When Cd3 Ni2 Pt2 Sn3 (No. 6) is calculated with PBE, the mean distance from Pt to its 10 nearest neighbours is 2.854 Å.
We ran PBE on Ge1 Pd3 Pt1 Si3 (No. 6) and found that its mean distance from Pt to its 10 nearest neighbours is 2.694 Å and its mean distance from Pd to its 10 nearest neighbours is 2.711 Å.
When Co1 Ni2 Pt1 Si4 (No. 11) is calculated with PBE, the mean distance from Pt to its 10 nearest neighbours is 2.589 Å.